First-principles data

| Crystal | System | Method | Remark | Average static electronic dipole polarizability [Å3] |
|---|---|---|---|---|
| gaseous SbCl3(OMe2) | name: trichloro(dimethyl ether)antimony | ωB97M-V without VV10//ωB97X-D3(BJ) | not checked against measurements | 17.4 |
| gaseous MgCp(tBu) | name: (tert-butyl)(cyclopentadienyl)magnesium | ωB97M-V without VV10//ωB97X-D3(BJ) | not checked against measurements | 19.2 |
| gaseous Co(OAc)3 | name: tris(acetato)cobalt | ωB97M-V without VV10//ωB97X-D3(BJ) | not checked against measurements | 17.8 |
| gaseous Co(CO)2(NO)(thf) | name: dicarbonyl(nitrosyl)(tetrahydrofuran)cobalt | ωB97M-V without VV10//ωB97X-D3(BJ) | not checked against measurements; spin-contaminated | 18.8 |